HgCd5S2Se4 (P3) by DD-PBE0 => calculated largest spacing between adjacent energy levels near the Fermi level 1.435 eV, calculated gap between the highest occupied and lowest unoccupied levels 1.435 eV
Ga3Al4P6Sb (R3m), neutral Sb-on-P antisite (site 4 of 6), 42-atom cell by optPBE-vdW => calculated gap between the highest occupied and lowest unoccupied levels 0.077 eV
TiPd (P21/m), (010) surface, 9.0 Å film by HSE06 => calculated band gap 0.0 eV
triiron silicide (Fe3Si) (P63/mmc), (0001) slab, 4.1 Å thin film by r2SCAN (remark: doubtful) => orbital moment of the most magnetic element 0.055 μ_B
Sc4TiN4 (I4/m), La substituting for Sc, 1 in 16 by HSE06 (remark: doubtful: it includes the strain energy of another functional's geometry) => energy of substitution 3.1 eV
ZnSnSeTe, neutral Zn vacancy (V_Zn) in a sheet, periodic cell with 36 atoms by PBEsol (remark: doubtful) => WF 5.9 eV
Sr3Ga2P4 (C2/c) by revM11 => calculated largest spacing between adjacent energy levels near the Fermi level 5.996 eV, calculated gap between the highest occupied and lowest unoccupied levels 5.996 eV
ordered In0.5Ga0.5P0.5Sb0.5(11-20) surface (P3m1), 8.4 Å thin film by PBEsol+D3(BJ) => calculated minimum direct band gap 1.020 eV
V2MoO6 (P42/mnm), (001) surface, 8.2 Å film by HSE06 => calculated band gap 0.0 eV
Ni4Ti (I4/m) by r2SCAN+rVV10 => cell volume per atom 11 Å³ per atom
Fe2P-type Pd2Ge, Bi-on-Ge substitution (Bi_Ge) (site 1 of 2), Bi doping level: 11.1% by MVS => density of states within about 0.4 eV of the Fermi energy 0.212 states/eV per atom
IrNbMg2 (F-43m) by PET-OMat-S (machine-learned potential) => cell volume per atom 17 Å³ per atom